Simulation summary

r²SCAN+rVV10 run on Rb4Te2S5 (Cm, no. 8) finished: electron effective mass along b = 0.44 m_e, m_e* (⊥ bc) = 0.81 m_e, conduction-band effective mass along c = 4.8 m_e
r²SCAN+rVV10 run on KLaGeS4 (P21, no. 4) finished: electron effective mass along b = 0.60 m_e, electron effective mass at 8° from the a axis = 1.4 m_e, electron m* at 8° relative to the a–b plane normal = 11 m_e
r²SCAN+rVV10 run on In2(C2O4)3·6H2O (P21/c) finished: electron effective mass along b = 3.9 m_e, electron mass 21° off the [10−1] direction = 9.4 m_e, electron mass 17° off the [101] direction = 17 m_e
r2SCAN run on CaZrO3 (R3c) finished: electron effective mass in the ab plane = 3.4 m_e, conduction-band effective mass along c = 1.3 m_e